Calculated properties

- trigonal Ga₂Pt₃ (P-3m1, No. 164): WC calculated band gap 0.00 eV